With r2SCAN, we obtain for ScHfFe2 intermetallic (P4/mmm) an average QTAIM charge of Sc of 1.40 e, an average QTAIM charge of Hf of 1.13 e and an average QTAIM charge of Fe of -1.27 e. Calculations on Ca2NF (R3m) with r2SCAN yield an average QTAIM charge of Ca of 1.44 e, an average QTAIM charge of N of -1.98 e and an average QTAIM charge of F of -0.90 e. Calculations on CaAu2In2 intermetallic (P21/m) with r2SCAN yield an average QTAIM charge of Ca of 1.44 e, an average QTAIM charge of Au of -1.08 e and an average QTAIM charge of In of 0.36 e. With r2SCAN+rVV10, we obtain for SrBi3O4Cl3 (I4mm) an average QTAIM charge of Sr of 1.61 e, an average QTAIM charge of Bi of 1.89 e, an average QTAIM charge of O of -1.26 e and an average QTAIM charge of Cl of -0.75 e. With r2SCAN+rVV10, we obtain for Fr3PaTe8 (I-42m) an average QTAIM charge of Fr of 0.80 e, an average QTAIM charge of Pa of 1.85 e and an average QTAIM charge of Te of -0.53 e. Calculations on C9H10ClNO (P-1) with r2SCAN+rVV10 yield an average QTAIM charge of C of 0.19 e, an average QTAIM charge of H of 0.11 e, an average QTAIM charge of O of -1.24 e, an average QTAIM charge of N of -1.32 e and an average QTAIM charge of Cl of -0.28 e. Calculations on C2H2AgClN2S2 (P212121) with r2SCAN+rVV10 yield an average QTAIM charge of Ag of 0.50 e, an average QTAIM charge of C of 0.30 e, an average QTAIM charge of N of -0.78 e, an average QTAIM charge of H of 0.36 e, an average QTAIM charge of S of 0.21 e and an average QTAIM charge of Cl of -0.66 e. Calculations on Cs2NpI5Br (I4mm) with r2SCAN+U yield an average QTAIM charge of Cs of 0.87 e, an average QTAIM charge of Np of 1.97 e, an average QTAIM charge of I of -0.61 e and an average QTAIM charge of Br of -0.65 e. With r2SCAN, we obtain for CsZnRhF6 (cesium zinc rhodium fluoride) (Imma) an average QTAIM charge of Cs of 0.95 e, an average QTAIM charge of Zn of 1.54 e, an average QTAIM charge of Rh of 1.68 e and an average QTAIM charge of F of -0.70 e. Calculations on Mo2Sb2O11 (R-3m) with r2SCAN+rVV10 yield an average QTAIM charge of Mo of 2.79 e, an average QTAIM charge of Sb of 3.30 e and an average QTAIM charge of O of -1.11 e. Calculations on La2CuPtO6 (lanthanum copper platinum oxide) (C2/m) with r2SCAN+U yield an average QTAIM charge of La of 2.16 e, an average QTAIM charge of Cu of 1.24 e, an average QTAIM charge of Pt of 1.52 e and an average QTAIM charge of O of -1.18 e. Calculations on ZrAgZn10 intermetallic (Pmmm) with r2SCAN yield an average QTAIM charge of Zr of 1.44 e, an average QTAIM charge of Ag of -0.05 e and an average QTAIM charge of Zn of -0.14 e. With r2SCAN, we obtain for Ba5Sr7 (Pmm2) an average QTAIM charge of Ba of 0.28 e and an average QTAIM charge of Sr of -0.11 e. Calculations on Ba2MgPt2In3 intermetallic (Cm) with r2SCAN yield an average QTAIM charge of Ba of 1.21 e, an average QTAIM charge of Mg of 1.34 e, an average QTAIM charge of Pt of -1.77 e and an average QTAIM charge of In of -0.07 e. Calculations on RbFe(SO4)2 (P-3) with r2SCAN+U yield an average QTAIM charge of Rb of 0.92 e, an average QTAIM charge of Fe of 2.08 e, an average QTAIM charge of S of 4.11 e and an average QTAIM charge of O of -1.40 e. With r2SCAN, we obtain for YRh2Ge (yttrium rhodium germanide) (P63/mmc) an average QTAIM charge of Y of 1.70 e, an average QTAIM charge of Rh of -0.87 e and an average QTAIM charge of Ge of 0.05 e. Calculations on Pd2PtZn intermetallic (P4/mmm) with r2SCAN yield an average QTAIM charge of Pd of -0.17 e, an average QTAIM charge of Pt of -0.18 e and an average QTAIM charge of Zn of 0.52 e. Calculations on Sr4V2O4(Se2O5)(SeO3)4 (Fdd2) with r2SCAN yield an average QTAIM charge of Sr of 1.70 e, an average QTAIM charge of V of 2.28 e, an average QTAIM charge of Se of 2.08 e and an average QTAIM charge of O of -1.13 e. With r2SCAN+rVV10, we obtain for C11H11BrS3Si (P-1) an average QTAIM charge of Si of 2.94 e, an average QTAIM charge of C of -0.39 e, an average QTAIM charge of H of 0.04 e, an average QTAIM charge of S of 0.32 e and an average QTAIM charge of Br of -0.07 e. Calculations on Pd7Ga2Sn intermetallic (I4/mmm) with r2SCAN yield an average QTAIM charge of Pd of -0.30 e, an average QTAIM charge of Ga of 0.63 e and an average QTAIM charge of Sn of 0.87 e. Calculations on AgTi2Te4 (P2/m) with r2SCAN+rVV10 yield an average QTAIM charge of Ag of 0.26 e, an average QTAIM charge of Ti of 1.46 e and an average QTAIM charge of Te of -0.80 e. Calculations on Pd2RhS2 (palladium rhodium sulfide) (Ibam) with r2SCAN yield an average QTAIM charge of Pd of 0.23 e, an average QTAIM charge of Rh of 0.27 e and an average QTAIM charge of S of -0.36 e. Calculations on CaRhPtAl5 intermetallic (Imm2) with r2SCAN yield an average QTAIM charge of Ca of 1.42 e, an average QTAIM charge of Rh of -4.08 e, an average QTAIM charge of Pt of -4.15 e and an average QTAIM charge of Al of 1.36 e. With r2SCAN+rVV10, we obtain for CdAs2 (P41212) an average QTAIM charge of Cd of 0.54 e and an average QTAIM charge of As of -0.27 e. With r2SCAN, we obtain for Ni5AgZn6 intermetallic (Cmmm) an average QTAIM charge of Ni of -0.23 e, an average QTAIM charge of Ag of -0.31 e and an average QTAIM charge of Zn of 0.24 e. With r2SCAN, we obtain for LiScNiPb intermetallic (F-43m) an average QTAIM charge of Li of 0.83 e, an average QTAIM charge of Sc of 1.40 e, an average QTAIM charge of Ni of -1.05 e and an average QTAIM charge of Pb of -1.18 e. With r2SCAN, we obtain for Pd3Bi intermetallic (I4/mmm) an average QTAIM charge of Pd of -0.21 e and an average QTAIM charge of Bi of 0.63 e. With r2SCAN, we obtain for Co5Ni2Rh intermetallic (Pmmn) an average QTAIM charge of Co of 0.13 e, an average QTAIM charge of Ni of -0.11 e and an average QTAIM charge of Rh of -0.44 e. Calculations on VPd3 (I4/mmm) with r2SCAN yield an average QTAIM charge of V of 1.26 e and an average QTAIM charge of Pd of -0.42 e. With r2SCAN+rVV10, we obtain for AlSeI (Pca21) an average QTAIM charge of Al of 2.21 e, an average QTAIM charge of Se of -1.51 e and an average QTAIM charge of I of -0.70 e. With r2SCAN, we obtain for MnPd6Ga2 (C2/m) an average QTAIM charge of Mn of 0.92 e, an average QTAIM charge of Pd of -0.35 e and an average QTAIM charge of Ga of 0.59 e. With r2SCAN+U, we obtain for KNiPO4 (Pna21) an average QTAIM charge of K of 0.88 e, an average QTAIM charge of Ni of 1.38 e, an average QTAIM charge of P of 3.86 e and an average QTAIM charge of O of -1.53 e.